{"formula": "Pt2CuIn", "sg": "I4/mmm", "case": "(100) surface, 4.0 Å film", "xc": "DFT (PBEsol)", "work function Φ [eV]": 4.90}
{"formula": "monoclinic O8Se3Te", "sg": "Pm, no. 6", "xc": "GW (G₀W₀@r2SCAN)", "photon energy at which the absorption coefficient reaches 10 μm⁻¹ [eV]": 5.536, "reflectance (589 nm) [%]": 11.82, "optical constant n at 589 nm": 2.048, "k at 589 nm": 0.000, "optical constant n at 193 nm": 2.730, "k at 193 nm": 1.111}
{"formula": "monoclinic GePt5 (110)", "sg": "C2/m, no. 12", "case": "13.4-Å-thick slab", "xc": "HSEsol", "work function Φ [eV]": 5.55}
{"formula": "Li2CrCl4", "sg": "C2/c", "case": "neutral Li vacancy (6-fold site), 28-atom cell", "xc": "DD-RSH-CAM", "remark": "not the ground state; doubtful", "calculated largest Eg near the Fermi energy [eV]": 4.414}
{"formula": "tetragonal TeY5", "sg": "P4/mmm, no. 123", "xc": "r2SCAN+D3(BJ)", "enthalpy of formation [eV/atom]": -0.44}
{"formula": "tetragonal ordered Ta1.5Nb0.5Mn", "sg": "P4/mmm, no. 123", "xc": "DFT (r2SCAN)", "calculated band gap [eV]": 0.00}
{"formula": "TiMoS2Te2", "sg": "P-6m2", "case": "In substituting for Mo, 1 in 4", "xc": "rev-vdW-DF2", "DOS near EF (about ±0.4 eV) [states/eV per atom]": 0.542, "spin polarization near EF [%]": 9.32, "net spin magnetic moment per cell [μB]": 0.921, "largest on-site spin moment [μB]": 0.183}
{"formula": "tetragonal Ba2Ga4PtZn3", "sg": "P-4m2, no. 115", "case": "Ag replacing Pt, 1 of 4 replaced", "xc": "DFT (PBEsol)", "ΔE_sub [eV]": 1.05}